Computed values

Calculations on the reaction O-Zr(C5H5)(NMe2)2* + NH3 → O-Zr(NH2)(NMe2)2* + CpH (co-reactant's ligand exchange; following O-H* + ZrCp(NMe2)3 → O-Zr(C5H5)(NMe2)2* + HNMe2; the grafted Zr is bonded to one O of the surface) on α-cristobalite SiO2(101) with a single-silanol surface concentration of 4.9 × 10¹⁴ cm⁻² (1.63 nm² cell) with r2SCAN+rVV10 yield a Hirshfeld charge of the reacting N atom (at the transition state) of -0.33 e, a Hirshfeld charge of the reacting H atom (at the transition state) of 0.05 e, a highest occupied level of the slab (after the step, with any gaseous product gone, relative to vacuum) of -5.29 eV, a lowest unoccupied level of the slab (after the step, with any gaseous product gone, relative to vacuum) of -1.18 eV and a change in the cell's outward dipole (after the step, with any gaseous product gone, from the surface before the step) of -0.11 e Å.